Compound  Case  Functional  Remark  Result
clean Si(001)-2×1, with one C atom in the nearest like top site that isn't bonded to the site  reaction AsH3(g) → AsH2* + H* (dissociative adsorption) at the two atoms of one dimer (bare Si and bare Si), 2.36 nm² cell  RPBE//r2SCAN+rVV10  r2SCAN+rVV10 missed its lab check on barriers  Ea from the adsorbed state 0.54 eV; saddle-point energy relative to the separated reactants 0.11 eV; reverse barrier 2.04 eV
fluorinated (1̄11) face of monoclinic-phase HfO₂ carrying 18.3 fluorine atoms per square nanometer  surface Hf atom (bonded to 3 O and 4 F, and to Cl of the adsorbate; 1.8 Å below the adsorbate-free surface's top heavy atom) beside intact adsorbed HfCl4, coverage 0.76 per nm²  r2SCAN ΔSCF on r2SCAN+rVV10 geometries  its lab check passed, but had no case like this; the surface is metastable, as it has a lower form; partly dissociated, with a bond stretched by over 18%; its calibration, in a metal, may not carry over; a bond of the surface opens; less sure, as electrons probably drifted into a level that the hole pulls down; less sure for a transition metal in a compound  EB(Hf 4f7/2) (adsorbate-free surface E_vac = 0, calibrated to one experimental line) 24.77 eV